Computed values

* Tm2CdGe2 [P4/mbm, #127], hole carriers: HSE06 Seebeck coefficient at 600 K (doping 1e+18 per cm³) 2 μV/K, Seebeck coefficient at 600 K (doping 1e+19 per cm³) 2 μV/K, Seebeck coefficient at 600 K (doping 1e+20 per cm³) 2 μV/K, Seebeck coefficient at 600 K (doping 1e+21 per cm³) 3 μV/K
* AgAlSnSe4 [I-4], holes: HSE06 with spin–orbit coupling Seebeck coefficient at 600 K (doping 1e+18 per cm³) 640 μV/K, Seebeck coefficient at 600 K (doping 1e+19 per cm³) 445 μV/K, Seebeck coefficient at 600 K (doping 1e+20 per cm³) 276 μV/K, Seebeck coefficient at 600 K (doping 1e+21 per cm³) 153 μV/K